[GGA-PBE] antifluorite Li2Se(111) slab, 17.4 Å thick film: surface energy σ = 0.29 J/m²
[rigid-ion Morse (force field)] SrMgO2(001) slab in Pnma, 5.4 Å thick film: surface energy σ = 1.07 J/m²
[EAM (force field)] W6Mo(110) slab in C2/m, 13.0 Å thick film: surface energy σ = 2.82 J/m²
[RPBE] GeO2(001) slab in I41/amd, 4.6 Å thick film (remark: doubtful: it includes the strain energy of another functional's geometry): surface energy σ = 1.38 J/m²
[GGA-PBEsol] wurtzite CdSe in P63mc, (10-10) surface, 7.4 Å film: surface energy σ = 0.29 J/m²
[GGA-PBEsol] TaP4(001) slab in C2/c, 8.3 Å thick film: surface energy σ = 1.19 J/m²
[PET-OMat-S (machine-learned potential)] VBC(11-20) slab in P-6m2, 5.5 Å thick film: surface energy σ = 1.89 J/m²
[r²SCAN] Ga4AlSb5(100) slab in Imm2, 4.4 Å thick film: surface energy σ = 0.48 J/m²
[SevenNet-l3i5 (machine-learned potential)] HfZrN2 in C2/m, (010) surface, 4.8 Å film: surface energy σ = 2.18 J/m²
[r²SCAN] CsBaI3(010) slab in Pnma, 10.5 Å thick film: surface energy σ = 0.20 J/m²
[GGA-PBEsol] Co2PtSi6(10-10) slab in P-3m1, 6.6 Å thick film: surface energy σ = 1.86 J/m²
[DFT-LDA] CuPt-ordered GaAlAs2 in R3m, (11-20) surface, 8.1 Å film (remark: doubtful: it includes the strain energy of another functional's geometry): surface energy σ = 0.83 J/m²